First-principles data

| crystal | space group | case | theory | remark | result |
|---|---|---|---|---|---|
| La3CrAl3Ge2 | P-62m, #189 | - | DFT (PBEsol) | - | energy of formation -0.5 eV per atom |
| hexagonal PtSn | - | - | r2SCAN meta-GGA | - | density of states within about 0.4 eV of the Fermi level 0.334 states/eV per atom |
| 4H-ZnS | - | vanadium incorporated on the Zn sublattice (site 2 of 2), 1-in-16 replacement | r²SCAN+D3(BJ) | - | net spin moment of the cell 3 μB; largest spin moment on one atom 2.390 μB |
| Ag5Al3 | R3m, #160 | Li incorporated on the Ag sublattice (Li(Ag)) (site 4 of 5), 1-in-20 replacement | r2SCAN meta-GGA | doubtful | density of states within about 0.4 eV of the Fermi level 0.265 states/eV per atom |